Simulation summary

r²SCAN predicts that tetragonal V2AlYO8 [I-4] has a V/N of 11 Å³/atom.
HSE gives rhombohedral Ge5S2Se2Te [R3m] a calculated band gap of 0.5 eV.